ωB97M-V/SMD//B3LYP-D4 predicts that the first intermediate (IM1) of the aqueous Ga(OH)2(H2O)-PH2 + H3PO4 reaction (Ga–P cleavage, GaP cluster model) (1 further explicit water, etchant at 1 mol/L, a path on which the metal first binds the new group; at this point: with the bond whole and a new group other than water on the metal) has a Wiberg bond order (WBO) of the gallium–phosphorus bond to the leaving group of 1, an IAO partial charge of the central Ga of 1.11 e and a leaving-phosphorus IAO charge of -0.17 e.

ωB97M-V/SMD//B3LYP-D4 gives TS3 for H2O2 oxidation of the Ga–P bond in GaCl2(H2O)–PH2, a GaP cluster model, in aqueous solution (3 further explicit waters, etchant at 1 mol/L, multistep oxidation; at this point: P-O forms, Ga-P breaks, O-O breaks and H transfer) (remark: probably too high, as this functional overestimates saddles with a long O-O bond) a Wiberg bond order (WBO) of the gallium–phosphorus bond to the leaving group of 0.21, an IAO partial charge of the central Ga of 0.98 e and a leaving-phosphorus IAO charge of 0.38 e.